Calculated properties

[HSE06 on r2SCAN geometries] amorphous 2:3:1 indium-gallium-zinc oxide, O atom (bonded to 3 In and 1 Zn; 2.65 Å from the defect) at an O vacancy holding one H (charge -1; as H on metal; the missing O was bonded to 3 In and 1 Ga; nearest metals Ga at 2.0 Å, In at 2.3 Å, In at 2.3 Å, In at 2.4 Å and Ga at 2.8 Å) (remark: such values missed their lab check; a learned potential made the glass; it may ionize in a larger cell; metals trap two of the electrons, and in HSE06 such forms are almost never as stable as charge +1; includes a lasting rearrangement of the glass): ¹⁷O quadrupole coupling C_Q (eQV_zz/h) = -4.18 MHz
[HSE06] trigonal Te (space group P3121), interstitial Ni, with the pure elements as reservoirs (remark: an unsure finite-size correction; a lower state may be missing; a hybrid suits this metal reservoir poorly; not checked against measurements): formation energy for EF in the middle of the band gap = 0.29 eV
[r2SCAN on r2SCAN+rVV10 geometries] bare InAs(110) surface, N atom (in C2H6N; bonded to 2 C, and to In of the surface) of the adsorbed product of the step Hf(NMe2)4 → Hf(NMe2)3* + NMe2*, coverage 0.64 per nm² (remark: the product may have lower forms): ground-state partial charge on N from Bader analysis = -1.23 e, N Bader charge (core-hole state, incl. hole charge) = -1.18 e, Bader electrons gained by the adsorbate upon core-hole creation (overestimates the charge transfer) = 0.34
[r²SCAN] amorphous In-Ga-O with In:Ga = 2:1, In atom (bonded to 5 O; 2.95 Å from the defect) at an O vacancy (charge 0; the missing O was bonded to 1 In and 2 Ga; nearest metals Ga at 1.7 Å, Ga at 2.0 Å, In at 2.4 Å, In at 2.9 Å and Ga at 3.7 Å) (remark: not checked against measurements; a learned potential made the glass; it may ionize in a larger cell; with the core hole its sign may differ): initial-state ΔBE(In 1s) vs. the In mean in the defect-free film = 0.56 eV, initial-state contribution to the In 1s binding energy shift, referenced to the same atom with no defect present = 0.11 eV
[r2SCAN+rVV10//rev-vdW-DF2] reaction Rh(MeCp)(chd)* → Rh(cyclo[CH2CHCHCHCHCH])(MeCp)* + H* on Rh(211) precovered with 1.7 (MeCp) per nm², 1.78 nm² cell, chd: 1,3-cyclohexadiene (remark: the same calculation in rev-vdW-DF2 missed its lab check on clean surfaces' barriers; the layer has a lower arrangement that the search missed; the barrier may be too high, as the path starts above the reactants' lowest state; the saddle has no imaginary mode on a rigid slab; DFT didn't follow the whole path; the slab's lower magnetic state isn't used; the clean surface's value is doubtful): ΔETS relative to the clean surface (gas-phase reference for both) = 1.48 eV
[HSE06-D3(BJ)//r2SCAN+rVV10] (101) surface of α-cristobalite SiO₂ with 4.9 Q³ silanols per nm², reaction O-GeCl3* + NH3 → O-GeCl2(NH2)* + HCl (co-reactant's ligand exchange; following O-H* + GeCl4 → O-GeCl3* + HCl; the grafted Ge is bonded to one O of the surface), 1.63 nm² cell: slab LUMO energy relative to vacuum after the reaction step (any gaseous product removed) = -1.90 eV
[r2SCAN+rVV10//rev-vdW-DF2] Co(CO)₃(NO) on Co/Si-terminated CoSi(100) with 2.6 preadsorbed N(CH₃)₂ per nm², 1.17 nm² cell (remark: the same calculation in rev-vdW-DF2 missed its lab check on clean surfaces; a pose with a barely broken bond is lower; an adsorbed state may be short-lived; it may split as it lands; the slab's lower magnetic state isn't used): Ead (negative = bound) = -2.46 eV
[HSE06] HfZrO4 (space group Pc), Rh on Hf's site, net spin 1 μB at charge 0 and 0 μB at charge -1: generalised configuration coordinate offset ΔQ between the 0 and -1 charge states = 1.78 amu^½ Å, max. atomic displacement, 0/-1 = 0.15 Å
[harmonic transition-state theory on r2SCAN+rVV10//rev-vdW-DF2] elementary step CoCl₂* → CoCl* + Cl* on CoAl(110) (Al/Co termination, H precoverage 6.6 nm⁻²), 0.91 nm² cell (remark: the same calculation in rev-vdW-DF2 missed its lab check on clean surfaces' barriers; the energy of spin polarization is rev-vdW-DF2's; the saddle is mainly another motion than the bond's breaking; the slab's lower magnetic state isn't used; may be off by tenths of an eV, from the treatment of spin): log10 kf(200 °C) in s⁻¹ = 13.0, log10 kf(300 °C) in s⁻¹ = 13.0, log10 kf(400 °C) in s⁻¹ = 12.9, log10 of the backward rate constant in site⁻¹ s⁻¹ at 300 °C and unit coverages = 7.6
[ωB97M-V//r2SCAN+rVV10] HfF₄ (-111) surface, ligand transfer F* + AlCl(CH3)2 → Cl* + AlF(CH3)2, which hands Cl to a top Hf atom (originally bonded to 6 F), 1.78 nm² cell (remark: r2SCAN+rVV10 missed its lab check on barriers; a higher saddle may lie on the way; a lower path may exist; a more strongly bound state lies off this path): Ea,overall (largest rise from any state to a later one, incl. desorption) = 1.68 eV
[r²SCAN] amorphous 3:2:1 indium-gallium-zinc oxide, O atom (bonded to 2 In and 1 Ga; 2.91 Å from the defect) at an O vacancy holding one H (charge +1; as H on metal; the missing O was bonded to 2 In and 1 Ga; nearest metals Ga at 1.8 Å, In at 2.2 Å, In at 2.3 Å, In at 3.6 Å and Ga at 3.7 Å) (remark: such values missed their lab check; a learned potential made the glass): ¹⁷O quadrupole coupling C_Q (eQV_zz/h) = 4.44 MHz, EFG asymmetry parameter η = 0.27
[DD-PBE0 on HSE06 geometries] GaAs, Mn_Ga defect, charge -1, spin 5/2, about Td symmetry, nucleus: Mn with 4 As at 2.51 Å, part of the defect and with the most spin (remark: transition-metal guests' couplings missed their lab check; the orbital term is left out, and may be large): ⁵⁵Mn isotropic hyperfine coupling constant = -54.8 MHz, A_aniso(⁵⁵Mn) (A∥ = A_iso + 2A_aniso) = 0.00 MHz
[LAK on r2SCAN geometries] MgZnO2 (Pmc21) with Sn on 3.12% of the Mg sites (6.6×10²⁰ cm⁻³), ordered alloy, periodic array of neutral dopants, at the undoped r2SCAN lattice, no spin-orbit coupling (remark: not checked against measurements): conduction band velocity normalized to the undoped band's at the level one electron per dopant would reach (corrected for the dopant array's band folding) = 0.91, conduction-band unfolding weight at the nominal Fermi energy for one electron per impurity = 84 %, Sn character of the CB (at EF for 1 e⁻ per dopant) = 3.2 %, CB weight on replaced host atom (undoped, at EF for n = N_dopant) = 0.3 %
[HSE06 on r2SCAN geometries] amorphous In-Ga-Zn oxide (In:Ga:Zn = 1:1:4), Zn atom (with a share of the trapped electrons; neighbours O at 1.87, 2.00 and 2.49 Å; nearest metal Zn at 2.48 Å; 1.58 Å from the defect) at an O vacancy with one H 3.8 Å away (charge -1; as H on metal; the missing O was bonded to 1 In, 1 Ga and 2 Zn; the metals nearest to the vacant site are Zn at 1.6 Å, In at 1.6 Å, Zn at 2.1 Å, Zn at 2.4 Å and Ga at 2.9 Å) (remark: such values missed their lab check; a learned potential made the glass; it may ionize in a larger cell; metals trap two of the electrons, and in HSE06 such forms are almost never as stable as charge +1): ⁶⁷Zn quadrupole coupling C_Q (eQV_zz/h) = 40.5 MHz, EFG asymmetry parameter η = 0.54
[rev-vdW-DF2] OC(O)CFO adsorbed on Ir(100) (remark: this method missed its lab check): ΔE_form (ref. H₂O(g), CH₄(g), HF(g), H₂(g)) = 3.75 eV
[DD-PBE0 on HSE06 geometries] sinoite (Si₂N₂O), B_Si–F_O complex, charge -1, spin 1/2, about C1 symmetry, nucleus: N with 3 Si at 1.69 to 1.79 Å, 1.79 Å from the atom with the most spin (remark: this charge is never the stable one): isotropic hyperfine parameter A_iso of ¹⁴N = 10.0 MHz, ¹⁴N anisotropic hyperfine constant b (A∥ = a + 2b) = 1.26 MHz, ¹⁴N nuclear quadrupole coupling constant = -2.20 MHz, net spin within the atom's Voronoi cell = 0.027 electrons
[HSE06 on r2SCAN+rVV10 geometries] free-standing (110) slab of tetragonal (P42/nmc) HfO₂ with 6 cation layers, indexed on a 3.6 × 3.6 × 5.2 Å cell, with 2 × (O added as a peroxide) on each face per 26 Å² cell (remark: not checked against measurements; it may have no barrier to the lower form; only metastable): surface energy (mean of both faces, relative to the crystal and free O2 at 0 K) = 2.01 J m⁻², ΔE vs. bulk m-phase (P21/c) and free O₂ at 0 K = 699.2 meV per cation, absolute electrostatic potential energy difference between the vacuum regions on either side of the slab = 0.01 eV
[HSE06 on r2SCAN geometries] amorphous In-Ga-Zn oxide (In:Ga:Zn = 2:1:3), O atom (bonded to 2 In and 2 Zn; 2.54 Å from the defect) at two interstitial H from a split H2 (charge 0; as one H on metal and a hydroxyl; the metals nearest to either H are Zn at 1.7 Å, Zn at 1.8 Å, Zn at 2.2 Å, In at 2.6 Å and In at 2.8 Å) (remark: such values missed their lab check; a learned potential made the glass): ¹⁷O quadrupole coupling C_Q (eQV_zz/h) = 2.05 MHz
[HISS] Si vacancy near the interface of nitridated SiO₂ with the polar faces of 4H-SiC, 3.8 Å into the 4H-SiC from interface 2, the C face, (000-1), of 4H-SiC against nitrided SiO2, at a site bonded to 4 C (remark: one site in one model; a metastable level in HSE06; the defect moves or rebonds away from this site; the same calculation in HSE06 missed its lab check): trap energy ET − EV for the 0/-1 transition, with EV of 4H-SiC = 1.89 eV
[r²SCAN] InAl₃P₄ (space group P-43m), Si_In defect, an ordered alloy: Bader charge of the Si atom in charge state +1 = 2.05 e
[DD-PBE0 on HSE06 geometries] theta-Al₂O₃, Si_Al defect, charge 0, spin 1/2, on the Al site with 4 O at a mean 1.77 Å, about C1 symmetry, nucleus: Si with 4 O at 1.69 to 1.75 Å, part of the defect and with the most spin (remark: this charge is never the stable one; the isotropic part lacks core polarization): ²⁹Si isotropic hf coupling (Axx + Ayy + Azz)/3 = -632 MHz, anisotropic ²⁹Si hyperfine constant b (A∥ = a + 2b) = -36.5 MHz
[binary-encounter-Bethe (BEB) theory on G0W0 levels//ωB97X-D3(BJ)] gaseous GaH3(CO), name: carbonyltrihydridogallium (remark: not checked against measurements): total electron-impact ionization cross section at 100 eV = 7.14 Å², total electron-impact ionization cross section at 200 eV = 5.97 Å², total electron-impact ionization cross section at 500 eV = 3.80 Å², total electron-impact ionization cross section at 1000 eV = 2.42 Å²
[rev-vdW-DF2] Si(CH₃)(CHCH₂) adsorbed on Al/Cu-terminated θ-CuAl₂ (101) slab (remark: the surface itself rearranges): sum of net atomic Bader charges over the adsorbate = -1.50 e, adsorbate-induced work function change, one adsorbate per 1.41 nm² = -0.36 eV, highest-frequency harmonic mode of the adsorbate = 3025 cm-1
[r2SCAN ΔSCF] MgO, Cu_Mg defect, charge -1, atom: Mg with 6 O at 2.00 to 2.11 Å, 4.2 Å from the defect (remark: such values missed their lab check, which had only other elements; the frozen core may make Mg's shifts 10 to 20% too large): binding-energy shift of the Mg 2p photoemission peak from its position in the defect-free material = -0.56 eV, initial-state component of the magnesium 2p XPS chemical shift, referenced to the defect-free host = -0.50 eV, ΔEB(Mg 2p) due to final-state effects (vs. the pristine host) = -0.06 eV